Computed values

formula  case  functional  remark  log10 of the uptake rate on W(110) over that on hydroxylated Si3N4 at 150 °C  log10 of the uptake rate on W(110) over that on hydroxylated Si3N4 at 250 °C  log10 of the uptake rate on W(110) over that on hydroxylated Si3N4 at 350 °C
bare W(110) versus β-Si3N4(0001) with 6.0 OH and 6.0 NH per nm²  initial uptake of tetrakis(dimethylamido)hafnium with no inhibitor, precursor at 10 Pa  transition-state theory on rev-vdW-DF2//r2SCAN+rVV10 (no better than guessing on published processes)  this method missed its lab check on sticking probabilities; first steps on ideal surfaces, not a film's selectivity; the slab has a lower form; this approach missed its lab check on selectivity; uptake on W(110) may be too high  0.0  0.0  0.3